First-principles data

r2SCAN predicts that GaSb (F-43m) with Be on 3.12% of the Ga sites (5.5×10²⁰ cm⁻³) (periodic array of neutral dopants, at the undoped r2SCAN+rVV10 lattice, no spin-orbit coupling) (remark: not checked against measurements) has a Fermi level below the valence band edge of 0.250 eV and a Fermi level below the conduction band edge of 0.796 eV. r2SCAN predicts that calcium-doped InAs (F-43m) with a dopant concentration of 5.6×10²⁰ atoms/cm³ (3.12% of the indium replaced) (neutral dopants in a periodic supercell, lattice constants fixed at the undoped r2SCAN+rVV10 values, without SOC) (remark: not checked against measurements) has a Fermi level below the valence band edge of 0.156 eV and a Fermi level below the conduction band edge of 0.390 eV. LAK on r2SCAN geometries gives CdTe (F-43m) with Li on 1.56% of the Cd sites (2.3×10²⁰ cm⁻³) (periodic array of neutral dopants, at the undoped r2SCAN+rVV10 lattice, no spin-orbit coupling) (remark: not checked against measurements) a Fermi level below the valence band edge (undoped host with as many holes in jellium) of 0.080 eV. r2SCAN on r2SCAN+rVV10 geometries predicts that 2H-MoTe2 (P63/mmc) with As on 1.56% of the Te sites (4.1×10²⁰ cm⁻³) (bulk layered crystal, periodic array of neutral dopants, at the undoped r2SCAN+rVV10 lattice, no spin-orbit coupling) (remark: not checked against measurements; the sampled k-points may miss some valleys) has a Fermi level below the valence band edge (undoped host with as many holes in jellium) of 0.120 eV. HSE06 on r2SCAN+rVV10 geometries gives V-substituted 2H-MoSe2 (P63/mmc, 4.17% of Mo replaced, N_V = 6.7×10²⁰ cm⁻³) (periodically doped bulk layered solid, neutral dopants, cell held at the pristine r2SCAN+rVV10 size and shape, no spin-orbit interaction) (remark: not checked against measurements; the sampled k-points may miss some valleys) a Fermi level below the valence band edge (undoped host with as many holes in jellium) of 0.320 eV. TASK on r2SCAN geometries predicts that cadmium-doped AlSb (F-43m) with a dopant concentration of 2.7×10²⁰ atoms/cm³ (1.56% of the aluminum replaced) (neutral dopants in a periodic supercell, lattice constants fixed at the undoped r2SCAN+rVV10 values, without SOC) (remark: not checked against measurements) has a Fermi level below the valence band edge (undoped host with as many holes in jellium) of 0.115 eV. LAK on r2SCAN geometries gives tin-doped GaAs (F-43m) with a dopant concentration of 6.9×10²⁰ atoms/cm³ (3.12% of the arsenic replaced) (periodically repeated neutral dopants, lattice constants fixed at the undoped r2SCAN values, no SOC) (remark: not checked against measurements) a Fermi level below the valence band edge (undoped host with as many holes in jellium) of 0.221 eV. r2SCAN predicts that phosphorus-doped CdTe (F-43m) with a dopant concentration of 2.3×10²⁰ atoms/cm³ (1.56% of the tellurium replaced) (neutral dopants in a periodic supercell, lattice constants fixed at the undoped r2SCAN+rVV10 values, without SOC) (remark: not checked against measurements) has a Fermi level below the valence band edge (undoped host with as many holes in rigid bands) of 0.081 eV and a density of states at the Fermi level (undoped host with as many holes in rigid bands) of 4.3e+21 per eV per cm³. LAK on r2SCAN geometries predicts that InAlP2 (P-4m2) with Be on 6.25% of the Al sites (6.8×10²⁰ cm⁻³) (ordered alloy, periodic array of neutral dopants, at the undoped r2SCAN lattice, no spin-orbit coupling) (remark: not checked against measurements) has a Fermi level below the valence band edge of 0.197 eV and a Fermi level below the conduction band edge of 2.504 eV. r2SCAN predicts that carbon-doped AlSb (F-43m) with a dopant concentration of 2.7×10²⁰ atoms/cm³ (1.56% of the antimony replaced) (neutral dopants in a periodic supercell, lattice constants fixed at the undoped r2SCAN+rVV10 values, without SOC) (remark: not checked against measurements) has a Fermi level below the valence band edge of 0.101 eV and a Fermi level below the conduction band edge of 1.532 eV. TASK on r2SCAN geometries predicts that AlP (F-43m) with C on 6.25% of the P sites (1.5×10²¹ cm⁻³) (periodic array of neutral dopants, at the undoped r2SCAN lattice, no spin-orbit coupling) (remark: not checked against measurements) has a Fermi level below the valence band edge of 0.200 eV and a Fermi level below the conduction band edge of 2.665 eV. LAK on r2SCAN+rVV10 geometries gives V-substituted 2H-MoTe2 (P63/mmc, 2% of Mo replaced, N_V = 2.6×10²⁰ cm⁻³) (periodically doped bulk layered solid, neutral dopants, cell held at the pristine r2SCAN+rVV10 size and shape, no spin-orbit interaction) (remark: not checked against measurements; the sampled k-points may miss some valleys) a Fermi level below the valence band edge (undoped host with as many holes in jellium) of 0.081 eV.